Relaxed structures from a DFT study of a free-standing (100) film of 6 cation layers cut from polar orthorhombic (Pca21) ZrO2; polar axis c, 1×2 cell, bare, doped with 2 Sm for Zr and 1 O vacancy per 51 Å² cell

They can include metastable forms, forms that only their symmetry keeps from distorting, and reference structures, such as a clean host or a free molecule. Many lattices were held, and may come from another functional. Learned potentials proposed many of the starting structures, and made any amorphous part.

A film (47 O, 2 Sm and 22 Zr atoms), relaxed in r2SCAN+rVV10:
71
Lattice="5.0622 0 0 0 10.1693 0 0 0 29.5" pbc="T T F"
O 2.503 2.459 7.023
O 2.495 7.532 7.022
O 0.016 0.058 7.181
O 0.012 5.137 7.193
Zr 1.303 3.734 7.962
Zr 1.3 8.818 7.953
Zr 3.762 1.25 8.104
Zr 3.757 6.334 8.109
O 4.875 2.774 8.843
O 4.864 7.866 8.828
O 2.442 10.098 9.038
O 2.438 5.014 9.058
O 2.434 2.483 9.628
O 2.427 7.568 9.629
O 4.845 0.303 9.905
O 4.842 5.394 9.92
Zr 3.743 3.75 10.573
Zr 3.742 8.833 10.566
Zr 1.317 1.227 10.83
Zr 1.326 6.306 10.841
O 0.288 2.931 11.488
O 0.286 8.007 11.476
O 2.68 5.029 11.836
O 2.668 10.115 11.809
O 2.695 2.496 12.216
O 2.695 7.576 12.221
O 0.286 0.409 12.6
O 0.299 5.501 12.621
Zr 1.352 3.753 13.22
Zr 1.344 8.835 13.209
Zr 3.725 1.22 13.502
Zr 3.735 6.312 13.52
O 4.77 2.973 14.13
O 4.749 8.076 14.114
O 2.391 5.039 14.54
O 2.378 10.122 14.492
O 2.361 2.501 14.826
O 2.351 7.581 14.843
O 4.749 0.452 15.278
O 4.778 5.543 15.296
Zr 3.735 3.776 15.858
Zr 3.717 8.839 15.853
Zr 1.308 1.261 16.149
Zr 1.367 6.299 16.203
O 0.301 3.009 16.809
O 0.333 8.079 16.774
O 2.656 10.151 17.099
O 2.734 5.062 17.217
O 2.717 2.55 17.42
O 2.802 7.596 17.471
O 0.273 0.406 17.968
O 0.356 5.617 18.012
Zr 1.383 8.817 18.442
Zr 1.446 3.855 18.571
Zr 3.696 1.309 18.705
Zr 3.75 6.339 18.982
O 4.975 2.841 19.497
O 2.344 0.049 19.61
O 4.917 8.157 19.749
O 2.483 5.056 19.886
O 2.433 2.519 19.987
O 2.409 7.708 20.039
O 4.825 5.545 20.696
O 4.345 0.783 20.909
Zr 1.196 1.297 21.138
Zr 3.471 9.112 21.184
Sm 3.912 3.66 21.289
Sm 0.936 7.064 21.616
O 1.754 9.72 22.084
O 0.856 2.847 22.252
O 4.118 7.816 22.478

A film (47 O, 2 Sm and 22 Zr atoms), relaxed in r2SCAN+rVV10:
71
Lattice="5.0622 0 0 0 10.1693 0 0 0 29.5" pbc="T T F"
O 2.509 2.483 7.029
O 2.493 7.544 7.009
O 0.017 0.073 7.165
O 0.007 5.142 7.183
Zr 1.299 8.834 7.941
Zr 1.301 3.753 7.963
Zr 3.771 1.263 8.098
Zr 3.755 6.348 8.095
O 4.868 7.871 8.819
O 4.892 2.775 8.86
O 2.452 10.112 9.011
O 2.44 5.032 9.053
O 2.444 2.5 9.642
O 2.425 7.585 9.613
O 4.86 0.299 9.884
O 4.851 5.394 9.904
Zr 3.746 3.771 10.578
Zr 3.738 8.849 10.554
Zr 1.304 1.249 10.821
Zr 1.325 6.323 10.824
O 0.265 2.929 11.515
O 0.278 8.008 11.473
O 2.674 5.051 11.825
O 2.653 10.136 11.771
O 2.682 2.521 12.248
O 2.702 7.599 12.196
O 0.267 0.407 12.578
O 0.286 5.501 12.606
Zr 1.347 3.776 13.236
Zr 1.345 8.856 13.185
Zr 3.748 1.257 13.505
Zr 3.73 6.33 13.503
O 4.762 8.073 14.134
O 4.809 2.967 14.182
O 2.42 10.139 14.44
O 2.385 5.058 14.519
O 2.321 7.615 14.783
O 2.399 2.514 14.901
O 4.8 0.464 15.264
O 4.765 5.522 15.272
Zr 3.675 8.924 15.795
Zr 3.757 3.764 15.921
Zr 1.351 6.297 16.121
Zr 1.269 1.369 16.238
O 0.336 3.079 16.888
O 0.108 7.933 16.881
O 2.605 0.042 17.11
O 2.772 5.138 17.135
O 2.636 7.696 17.287
O 2.756 2.606 17.615
O 0.164 0.374 17.909
O 0.496 5.603 18.007
Zr 1.331 8.887 18.415
Zr 3.849 6.58 18.533
Zr 1.595 4.015 18.788
Zr 3.701 1.273 18.888
O 0.129 2.672 19.583
O 2.266 0.039 19.688
O 3.187 5.078 19.667
O 4.956 7.981 19.662
O 2.405 7.623 19.809
O 2.654 2.635 20.317
O 0.769 4.969 20.654
O 4.474 0.397 20.785
Zr 4.26 3.763 21.013
Zr 3.483 8.858 21.087
Sm 1.28 1.222 21.546
Sm 1.074 6.952 21.588
O 4.043 7.258 22.164
O 1.818 9.189 22.16
O 4.961 2.754 22.491

A film (47 O, 2 Sm and 22 Zr atoms), relaxed in r2SCAN+rVV10:
71
Lattice="5.0622 0 0 0 10.1693 0 0 0 29.5" pbc="T T F"
O 2.384 2.428 7.011
O 2.384 7.52 7.035
O 4.956 0.019 7.167
O 4.956 5.109 7.175
Zr 1.184 3.708 7.95
Zr 1.178 8.799 7.962
Zr 3.645 1.222 8.089
Zr 3.648 6.305 8.103
O 4.762 2.736 8.834
O 4.769 7.817 8.853
O 2.329 4.989 9.029
O 2.33 10.078 9.036
O 2.314 2.462 9.613
O 2.321 7.545 9.648
O 4.747 0.252 9.88
O 4.741 5.341 9.893
Zr 3.622 3.723 10.564
Zr 3.631 8.814 10.574
Zr 1.206 1.196 10.811
Zr 1.188 6.288 10.83
O 0.152 2.87 11.49
O 0.141 7.958 11.513
O 2.537 5.009 11.792
O 2.553 10.095 11.799
O 2.583 2.474 12.194
O 2.559 7.562 12.257
O 0.159 0.355 12.568
O 0.143 5.437 12.588
Zr 1.228 3.724 13.194
Zr 1.22 8.819 13.23
Zr 3.624 1.2 13.486
Zr 3.62 6.29 13.512
O 4.669 2.927 14.167
O 4.694 7.983 14.18
O 2.282 5.014 14.473
O 2.281 10.1 14.472
O 2.231 2.487 14.774
O 2.274 7.552 14.915
O 4.679 0.352 15.215
O 4.669 5.491 15.275
Zr 3.553 3.795 15.82
Zr 3.649 8.792 15.911
Zr 1.237 1.171 16.085
Zr 1.16 6.372 16.242
O 5 2.774 16.934
O 0.219 8.065 16.906
O 2.668 0.021 17.036
O 2.468 5.063 17.154
O 2.443 2.572 17.289
O 2.644 7.615 17.624
O 0.337 0.366 17.899
O 5.039 5.369 17.929
Zr 3.807 1.51 18.395
Zr 1.272 3.859 18.52
Zr 1.385 8.943 18.688
Zr 3.573 6.308 19.019
O 2.854 0.118 19.525
O 0.138 2.513 19.691
O 4.994 7.743 19.656
O 2.723 2.746 19.796
O 1.967 5.286 19.763
O 2.506 7.865 20.311
O 0.586 9.974 20.6
O 4.349 5.347 20.83
Zr 1.646 1.445 20.972
Zr 3.905 9.183 21.178
Sm 0.978 6.632 21.419
Sm 4.082 3.332 21.589
O 3.309 0.879 21.991
O 1.122 2.925 22.211
O 4.58 7.947 22.489

A film (47 O, 2 Sm and 22 Zr atoms), relaxed in r2SCAN+rVV10:
71
Lattice="5.0622 0 0 0 10.1693 0 0 0 29.6" pbc="T T F"
O 4.903 0.967 7.03
O 4.895 6.045 7.003
O 2.339 3.329 7.231
O 2.338 8.42 7.212
Zr 1.087 4.804 7.922
Zr 1.096 9.886 7.935
Zr 3.656 2.132 8.147
Zr 3.656 7.221 8.125
O 4.915 3.56 8.794
O 4.911 8.645 8.782
O 2.543 0.606 9.082
O 2.54 5.691 9.067
O 0.022 6.002 9.628
O 0.025 0.913 9.666
O 2.712 3.011 9.995
O 2.705 8.106 9.956
Zr 3.961 4.549 10.558
Zr 3.952 9.627 10.571
Zr 1.435 1.765 10.918
Zr 1.434 6.856 10.883
O 0.163 3.276 11.475
O 0.175 8.37 11.451
O 2.501 0.221 11.871
O 2.497 5.301 11.859
O 5.016 5.698 12.248
O 5.013 0.607 12.311
O 2.296 2.621 12.742
O 2.317 7.728 12.665
Zr 1.033 4.183 13.232
Zr 1.053 9.26 13.244
Zr 3.579 1.354 13.644
Zr 3.574 6.447 13.583
O 4.833 7.988 14.116
O 4.837 2.897 14.169
O 2.509 4.892 14.581
O 2.504 9.992 14.592
O 5.055 5.323 14.886
O 0.004 0.224 14.987
O 2.7 7.327 15.336
O 2.728 2.208 15.491
Zr 3.971 3.8 15.905
Zr 3.972 8.844 15.919
Zr 1.428 6.065 16.267
Zr 1.438 0.937 16.364
O 0.193 7.596 16.799
O 0.145 2.471 16.879
O 2.462 4.481 17.28
O 2.561 9.604 17.286
O 4.971 4.932 17.514
O 0.002 9.961 17.651
O 2.337 6.963 17.971
O 2.214 1.756 18.344
Zr 0.977 3.434 18.58
Zr 1.072 8.428 18.673
Zr 3.503 5.621 18.942
Zr 3.665 0.477 18.996
O 4.792 7.151 19.455
O 4.908 2.058 19.649
O 2.468 3.975 19.933
O 2.41 9.387 19.979
O 4.992 4.621 20.151
O 4.998 9.563 20.292
O 2.473 6.485 20.563
Sm 1.11 1.018 21.263
Zr 3.848 3.254 21.406
Sm 3.923 7.905 21.373
O 3.291 1.317 21.555
Zr 1.336 5.206 21.693
O 0.643 3.093 22.154
O 0.422 6.755 22.453
O 3.008 4.571 22.597

A film (47 O, 2 Sm and 22 Zr atoms), relaxed in r2SCAN+rVV10:
71
Lattice="5.0622 0 0 0 10.1693 0 0 0 29.4" pbc="T T F"
O 2.509 2.453 6.99
O 2.516 7.547 6.989
O 0.027 0.06 7.161
O 0.028 5.146 7.15
Zr 1.312 3.738 7.921
Zr 1.316 8.823 7.926
Zr 3.771 1.255 8.077
Zr 3.774 6.338 8.072
O 4.877 2.788 8.802
O 4.887 7.865 8.807
O 2.453 5.018 9.007
O 2.452 10.104 9.02
O 2.437 2.49 9.595
O 2.444 7.572 9.595
O 4.855 0.316 9.89
O 4.853 5.396 9.875
Zr 3.751 3.755 10.536
Zr 3.751 8.842 10.538
Zr 1.341 1.228 10.807
Zr 1.323 6.323 10.798
O 0.3 2.931 11.449
O 0.298 8.028 11.452
O 2.67 5.036 11.777
O 2.687 10.119 11.792
O 2.72 2.496 12.183
O 2.7 7.588 12.188
O 0.314 0.437 12.601
O 0.283 5.498 12.566
Zr 1.35 3.754 13.166
Zr 1.363 8.856 13.189
Zr 3.758 1.246 13.503
Zr 3.735 6.317 13.467
O 4.758 3.014 14.11
O 4.771 8.075 14.078
O 2.365 5.062 14.461
O 2.428 10.13 14.483
O 2.337 2.516 14.773
O 2.342 7.59 14.806
O 4.813 0.454 15.321
O 4.741 5.592 15.264
Zr 3.664 3.832 15.801
Zr 3.729 8.807 15.824
Zr 1.407 1.24 16.159
Zr 1.314 6.389 16.168
O 0.309 8.125 16.806
O 0.102 2.917 16.857
O 2.605 5.108 17.134
O 2.839 10.124 17.083
O 2.599 2.703 17.288
O 2.78 7.568 17.487
O 0.206 5.491 17.93
O 0.905 0.881 18.206
Zr 1.29 3.788 18.456
Sm 3.835 1.415 18.58
Sm 1.337 8.915 18.674
Zr 3.657 6.29 18.83
O 4.76 7.818 19.68
O 4.979 2.99 19.761
O 2.282 5.08 19.757
O 2.428 2.527 20.192
O 4.744 0.157 20.399
O 2.401 7.604 20.419
O 4.653 5.409 20.703
Zr 0.943 1.512 21.165
Zr 3.587 3.843 21.319
Zr 3.839 8.777 21.307
Zr 1.171 6.318 21.435
O 2.259 0.002 21.55
O 4.798 2.574 22.337
O 2.262 4.969 22.388
O 0.019 7.706 22.411

A film (47 O, 2 Sm and 22 Zr atoms), relaxed in r2SCAN+rVV10:
71
Lattice="5.0622 0 0 0 10.1693 0 0 0 29.6" pbc="T T F"
O 2.471 2.446 7.018
O 2.471 7.538 7.024
O 5.048 0.048 7.189
O 5.048 5.137 7.181
Zr 1.275 3.731 7.952
Zr 1.272 8.815 7.964
Zr 3.731 1.245 8.106
Zr 3.733 6.331 8.104
O 4.844 2.772 8.828
O 4.84 7.858 8.843
O 2.415 5.009 9.04
O 2.413 10.094 9.055
O 2.408 2.477 9.627
O 2.396 7.566 9.63
O 4.818 0.299 9.916
O 4.817 5.385 9.907
Zr 3.72 3.744 10.566
Zr 3.709 8.831 10.573
Zr 1.296 1.221 10.838
Zr 1.29 6.305 10.836
O 0.274 2.931 11.469
O 0.241 7.996 11.501
O 2.644 5.026 11.811
O 2.642 10.108 11.836
O 2.68 2.487 12.224
O 2.657 7.577 12.216
O 0.257 0.405 12.606
O 0.259 5.488 12.609
Zr 1.334 3.754 13.206
Zr 1.303 8.83 13.221
Zr 3.703 1.202 13.522
Zr 3.707 6.319 13.509
O 4.769 2.946 14.109
O 4.711 8.072 14.156
O 2.365 5.043 14.504
O 2.324 10.133 14.535
O 2.361 2.506 14.843
O 2.278 7.591 14.807
O 4.73 0.437 15.298
O 4.735 5.538 15.284
Zr 3.73 3.762 15.825
Zr 3.631 8.826 15.88
Zr 1.305 1.259 16.155
Zr 1.332 6.308 16.191
O 0.321 3.074 16.77
O 0.046 7.938 16.957
O 2.728 4.995 17.135
O 2.681 0.02 17.207
O 2.578 7.627 17.359
O 2.694 2.524 17.545
O 0.282 0.634 17.907
O 0.558 5.562 18.031
Zr 1.352 3.774 18.564
Sm 1.303 8.958 18.637
Sm 3.719 6.3 18.727
Zr 3.733 1.317 18.817
O 4.81 2.937 19.512
O 2.386 4.983 19.932
O 2.625 0.036 19.959
O 2.397 2.511 20.359
O 2.584 7.627 20.442
O 5.048 0.008 20.486
O 4.901 5.337 20.748
Zr 3.754 3.811 21.33
Zr 1.295 1.207 21.442
Zr 1.441 6.197 21.472
Zr 3.658 9.054 21.475
O 0.097 7.779 21.937
O 4.985 2.458 22.209
O 2.54 4.951 22.531
O 2.472 0.055 22.582

A film (47 O, 2 Sm and 22 Zr atoms), relaxed in r2SCAN+rVV10:
71
Lattice="5.0622 0 0 0 10.1693 0 0 0 29.5" pbc="T T F"
O 2.496 2.436 7.04
O 2.501 7.526 7.016
O 0.01 0.034 7.195
O 0.011 5.115 7.169
Zr 1.294 3.722 7.963
Zr 1.303 8.8 7.962
Zr 3.761 1.231 8.118
Zr 3.761 6.314 8.093
O 4.877 7.831 8.842
O 4.876 2.751 8.851
O 2.443 5.002 9.038
O 2.441 10.083 9.054
O 2.428 7.555 9.615
O 2.435 2.47 9.651
O 4.851 0.277 9.92
O 4.856 5.351 9.88
Zr 3.752 3.734 10.578
Zr 3.733 8.815 10.572
Zr 1.323 1.203 10.844
Zr 1.315 6.291 10.814
O 0.275 2.884 11.505
O 0.271 7.976 11.497
O 2.661 5.014 11.799
O 2.665 10.095 11.824
O 2.691 7.568 12.19
O 2.701 2.475 12.253
O 0.281 0.384 12.622
O 0.262 5.438 12.551
Zr 1.336 3.732 13.215
Zr 1.344 8.82 13.205
Zr 3.756 1.222 13.55
Zr 3.729 6.284 13.473
O 4.808 2.92 14.191
O 4.78 8.01 14.154
O 2.358 5.04 14.473
O 2.403 10.117 14.526
O 2.326 7.579 14.763
O 2.376 2.497 14.871
O 4.758 5.479 15.189
O 4.822 0.37 15.335
Zr 3.661 8.828 15.819
Zr 3.71 3.776 15.897
Zr 1.328 6.282 16.104
Zr 1.37 1.246 16.223
O 0.028 2.736 16.984
O 0.095 7.972 16.974
O 2.688 5.108 17.075
O 2.817 10.142 17.198
O 2.527 7.664 17.322
O 2.504 2.665 17.442
O 0.311 5.357 17.736
O 0.691 0.5 18.158
Zr 1.292 8.832 18.453
Zr 1.361 3.914 18.596
Sm 3.856 1.486 18.749
Sm 3.804 6.495 18.75
O 5.045 3.074 19.829
O 2.29 5.235 19.827
O 5.004 8.163 19.761
O 2.456 8.041 20.244
O 2.478 2.665 20.391
O 4.747 0.487 20.694
O 4.8 5.59 20.736
Zr 3.619 4.144 21.4
Zr 1.23 6.672 21.387
Zr 3.826 9.073 21.417
Zr 1.001 1.748 21.459
O 2.296 0.227 21.949
O 2.396 5.427 22.406
O 0.012 7.927 22.433
O 4.865 2.966 22.484

A film (47 O, 2 Sm and 22 Zr atoms), relaxed in r2SCAN+rVV10:
71
Lattice="5.0622 0 0 0 10.1693 0 0 0 29.3" pbc="T T F"
O 5.039 0.061 7.028
O 2.506 2.601 7.036
O 5.035 5.141 7.027
O 2.506 7.686 7.017
Zr 3.775 1.33 7.974
Zr 1.238 3.874 7.973
Zr 3.769 6.416 7.966
Zr 1.244 8.956 7.966
O 2.512 0.055 8.911
O 5.039 2.601 8.917
O 2.503 5.147 8.911
O 5.039 7.685 8.907
O 5.043 0.057 9.642
O 5.036 5.144 9.641
O 2.509 7.685 9.624
O 2.509 2.6 9.656
Zr 1.24 1.328 10.626
Zr 3.781 3.869 10.626
Zr 1.249 6.412 10.611
Zr 3.771 8.954 10.611
O 2.515 0.06 11.625
O 5.044 2.6 11.627
O 2.508 5.139 11.624
O 5.042 7.684 11.624
O 5.042 0.058 12.225
O 5.045 5.141 12.225
O 2.511 7.684 12.191
O 2.513 2.6 12.257
Zr 3.774 1.312 13.249
Zr 1.251 3.887 13.249
Zr 3.78 6.427 13.232
Zr 1.244 8.942 13.234
O 2.493 0.056 14.273
O 5.045 2.599 14.267
O 2.533 5.142 14.273
O 5.043 7.684 14.286
O 2.513 7.683 14.735
O 5.024 0.05 14.811
O 0.003 5.147 14.81
O 2.514 2.598 14.881
Zr 1.201 1.316 15.832
Zr 3.83 3.877 15.831
Zr 1.294 6.431 15.861
Zr 3.737 8.929 15.861
O 2.457 0.089 16.899
O 5.045 2.596 16.9
O 2.574 5.103 16.899
O 5.047 7.681 16.914
O 2.516 7.681 17.239
O 4.906 0.117 17.393
O 0.125 5.074 17.392
O 2.514 2.595 17.543
Zr 3.791 1.359 18.477
Zr 1.239 3.832 18.478
Sm 3.755 6.348 18.461
Sm 1.276 9.012 18.461
O 5.046 2.595 19.53
O 2.639 0.133 19.657
O 2.394 5.056 19.656
O 2.516 7.679 20.201
O 2.516 2.595 20.328
O 5.022 5.19 20.266
O 0.011 10.168 20.266
Zr 1.224 1.345 21.197
Zr 3.81 3.844 21.197
Zr 1.43 6.233 21.184
Zr 3.604 9.126 21.184
O 5.048 7.679 21.569
O 5.048 2.595 22.169
O 2.414 0.1 22.283
O 2.621 5.09 22.283

A film (47 O, 2 Sm and 22 Zr atoms), relaxed in r2SCAN+rVV10:
71
Lattice="5.0622 0 0 0 10.1693 0 0 0 29.3" pbc="T T F"
O 2.501 2.596 6.995
O 5.001 5.123 7.022
O 2.478 7.679 7.04
O 4.987 0.002 7.153
Zr 3.725 1.334 8.002
Zr 1.223 3.852 7.954
Zr 3.748 6.397 7.97
Zr 1.239 8.906 8.047
O 0.026 2.525 8.917
O 2.437 5.175 8.894
O 2.419 0.111 8.953
O 5.004 7.64 8.956
O 2.526 2.637 9.568
O 4.988 5.07 9.627
O 2.467 7.696 9.652
O 4.959 0.039 9.856
Zr 1.285 1.374 10.558
Zr 1.223 6.334 10.577
Zr 3.749 3.848 10.702
Zr 3.764 8.866 10.744
O 2.341 5.015 11.63
O 0.086 7.641 11.642
O 4.945 2.429 11.665
O 2.292 10.085 11.676
O 2.479 2.444 12.102
O 4.807 5.095 12.207
O 2.59 7.565 12.194
O 4.709 9.878 12.66
Zr 1.323 8.792 13.204
Zr 3.591 1.249 13.253
Sm 1.123 3.728 13.336
Zr 3.739 6.351 13.359
O 5.009 7.666 14.321
O 2.276 0.107 14.42
O 0.071 1.785 14.458
O 2.48 5.197 14.486
O 2.43 7.684 14.778
O 2.684 2.672 14.933
O 4.954 5.124 14.902
Zr 1.16 6.458 15.809
Sm 3.754 9.046 15.983
Zr 1.363 1.601 16.072
Zr 3.618 4.127 16.106
O 0.178 3.052 16.815
O 0.454 7.999 16.903
O 2.392 5.407 17.099
O 2.498 0.327 17.169
O 0.009 0.381 17.486
O 2.595 2.833 17.629
O 4.928 5.41 17.582
O 2.86 8.006 17.827
Zr 1.136 4.09 18.549
Zr 1.222 9.138 18.5
Zr 3.69 1.37 18.696
Zr 3.757 6.536 18.82
O 4.983 2.773 19.46
O 0.189 7.748 19.596
O 2.57 0.011 19.716
O 2.518 5.141 19.661
O 0.026 0.158 20.239
O 5.058 5.229 20.343
O 2.554 2.537 20.352
O 2.767 7.57 20.555
Zr 3.831 3.853 21.231
Zr 1.37 1.261 21.315
Zr 1.349 6.401 21.34
Zr 3.917 8.998 21.314
O 0.047 2.568 22.137
O 2.64 0.058 22.305
O 2.566 5.066 22.257
O 0.164 7.779 22.25

A film (47 O, 2 Sm and 22 Zr atoms), relaxed in r2SCAN+rVV10:
71
Lattice="5.0622 0 0 0 10.1693 0 0 0 29.3" pbc="T T F"
O 2.414 2.351 6.984
O 2.574 7.608 7.032
O 0.048 5.168 7.057
O 5.023 10.131 7.254
Zr 1.238 3.707 7.878
Zr 3.82 6.321 8.042
Zr 1.32 8.796 8.002
Zr 3.704 1.229 8.097
O 4.771 2.774 8.793
O 2.543 4.944 8.751
O 4.994 7.757 9.031
O 2.426 10.083 9.073
O 2.274 2.508 9.582
O 2.499 7.554 9.645
O 4.922 5.268 9.764
O 4.806 0.335 9.983
Zr 3.592 3.829 10.477
Zr 3.699 8.896 10.609
Zr 1.11 6.5 10.754
Zr 1.228 1.343 10.893
O 2.428 5.147 11.49
O 4.993 2.789 11.62
O 0.284 8.243 11.651
O 2.645 0.059 11.815
O 2.534 2.619 12.108
O 2.717 7.708 12.301
O 5.049 5.738 12.397
O 0.391 0.53 12.946
Zr 3.712 1.555 13.315
Sm 1.234 4.066 13.274
Zr 1.473 9.014 13.313
Zr 3.86 6.675 13.639
O 4.897 8.293 14.43
O 2.84 0.104 14.526
O 4.945 2.675 14.497
O 2.611 5.38 14.557
O 2.546 2.781 14.822
O 2.352 7.812 15.014
O 0.01 5.375 15.084
Zr 3.816 3.925 15.909
Sm 1.231 1.435 15.984
Zr 1.389 6.356 16.212
Zr 3.655 8.888 16.185
O 0.067 7.753 17.024
O 4.92 2.789 17.174
O 2.687 5.124 17.162
O 2.417 10.114 17.166
O 4.922 0.072 17.522
O 2.416 2.54 17.665
O 2.585 7.65 17.688
O 0.199 5.297 17.774
Zr 1.186 9.003 18.607
Zr 3.716 1.333 18.664
Zr 1.209 3.809 18.725
Zr 3.807 6.337 18.768
O 0.085 7.611 19.643
O 5.028 2.52 19.697
O 2.541 5.052 19.716
O 2.524 10.16 19.67
O 0.009 10.149 20.281
O 2.505 2.529 20.389
O 5.05 5.071 20.443
O 2.627 7.56 20.422
Zr 1.25 1.24 21.313
Zr 1.287 6.355 21.342
Zr 3.814 8.904 21.309
Zr 3.773 3.793 21.365
O 5.04 2.485 22.28
O 2.519 5.059 22.316
O 0.045 7.665 22.262
O 2.537 10.159 22.261

A film (47 O, 2 Sm and 22 Zr atoms), relaxed in r2SCAN+rVV10:
71
Lattice="5.0622 0 0 0 10.1693 0 0 0 29.4" pbc="T T F"
O 2.474 2.416 7.002
O 2.481 7.487 6.994
O 5.054 0.019 7.173
O 5.056 5.098 7.164
Zr 1.273 3.689 7.941
Zr 1.281 8.77 7.925
Zr 3.73 1.209 8.086
Zr 3.742 6.294 8.083
O 4.833 2.741 8.836
O 4.848 7.825 8.821
O 2.427 4.967 9.01
O 2.428 10.042 8.995
O 2.376 2.437 9.609
O 2.403 7.529 9.604
O 4.807 0.286 9.91
O 4.831 5.341 9.889
Zr 3.704 3.709 10.538
Zr 3.698 8.816 10.545
Zr 1.282 6.287 10.805
Zr 1.251 1.226 10.851
O 0.242 2.921 11.521
O 0.247 7.985 11.461
O 2.647 5.017 11.767
O 2.589 10.088 11.77
O 2.682 2.488 12.175
O 2.698 7.553 12.199
O 0.275 5.518 12.614
O 0.198 0.372 12.654
Zr 1.395 3.809 13.184
Zr 1.323 8.773 13.177
Zr 3.653 1.221 13.515
Zr 3.74 6.362 13.535
O 4.767 8.059 14.188
O 4.986 2.873 14.263
O 2.208 10.115 14.405
O 2.455 5.09 14.5
O 2.485 2.694 14.686
O 2.26 7.556 14.866
O 4.851 5.464 15.301
O 4.167 0.816 15.518
Zr 3.792 3.762 15.841
Sm 1.202 1.389 15.927
Sm 3.743 8.875 16.014
Zr 1.379 6.297 16.234
O 0.071 2.931 17.19
O 2.75 5.019 17.158
O 0.229 7.757 17.158
O 2.644 2.41 17.558
O 2.632 7.611 17.711
O 0.36 0.175 17.76
O 0.364 5.363 18.01
Zr 1.511 3.789 18.629
Zr 4.095 1.454 18.68
Zr 3.893 6.346 18.773
Zr 1.268 8.812 18.757
O 2.879 10.06 19.108
O 0.141 2.754 19.785
O 2.599 5.129 19.763
O 4.935 7.785 19.797
O 2.641 2.589 20.331
O 0.139 0.191 20.409
O 2.392 7.806 20.487
O 4.979 5.348 20.674
Zr 3.811 9.083 21.24
Zr 1.185 1.592 21.388
Zr 3.705 4.03 21.419
Zr 1.179 6.586 21.54
O 2.565 0.255 22.064
O 4.997 2.77 22.394
O 2.432 5.23 22.406
O 4.983 7.909 22.398

A film (47 O, 2 Sm and 22 Zr atoms), relaxed in r2SCAN+rVV10:
71
Lattice="5.0622 0 0 0 10.1693 0 0 0 29.3" pbc="T T F"
O 2.644 2.499 7.003
O 0.083 5.039 7.014
O 2.632 7.559 7.001
O 0.022 10.067 7.166
Zr 1.377 3.756 7.935
Zr 3.851 1.223 8.048
Zr 3.897 6.29 7.973
Zr 1.392 8.786 7.981
O 0.15 2.475 8.89
O 2.554 5.094 8.918
O 0.076 7.583 8.913
O 2.448 0.038 8.953
O 2.637 2.57 9.573
O 0.01 5.042 9.628
O 2.58 7.635 9.626
O 4.922 0.09 9.882
Zr 1.325 1.368 10.55
Zr 1.283 6.331 10.573
Zr 3.791 3.856 10.696
Zr 3.779 8.872 10.75
O 0.143 7.662 11.596
O 4.983 2.427 11.657
O 2.403 5.016 11.657
O 2.296 10.068 11.681
O 2.511 2.436 12.103
O 4.87 5.106 12.197
O 2.626 7.556 12.183
O 4.708 9.851 12.694
Zr 1.337 8.767 13.201
Zr 3.6 1.235 13.263
Sm 1.136 3.699 13.337
Zr 3.739 6.307 13.348
O 5.024 7.618 14.293
O 2.279 0.091 14.421
O 0.082 1.78 14.461
O 2.484 5.172 14.497
O 2.45 7.656 14.761
O 2.693 2.651 14.945
O 4.956 5.085 14.897
Zr 1.166 6.432 15.787
Sm 3.766 9.03 15.965
Zr 1.366 1.583 16.083
Zr 3.621 4.114 16.118
O 0.184 3.036 16.831
O 0.514 8.017 16.842
O 2.389 5.403 17.111
O 2.516 0.315 17.164
O 0.017 0.36 17.479
O 2.617 2.83 17.647
O 4.917 5.39 17.579
O 2.919 8.018 17.841
Zr 1.23 9.109 18.481
Zr 1.133 4.072 18.556
Zr 3.699 1.351 18.702
Zr 3.749 6.511 18.829
O 0.082 2.618 19.475
O 0.308 7.609 19.517
O 2.515 0.034 19.712
O 2.493 5.138 19.681
O 5.016 0.096 20.236
O 5.016 5.188 20.349
O 2.616 2.554 20.363
O 2.787 7.591 20.567
Zr 1.232 1.383 21.228
Zr 3.717 3.949 21.304
Zr 1.253 6.499 21.292
Zr 3.756 9.117 21.371
O 5.041 2.636 22.155
O 0.091 7.858 22.203
O 2.477 0.171 22.299
O 2.465 5.15 22.281
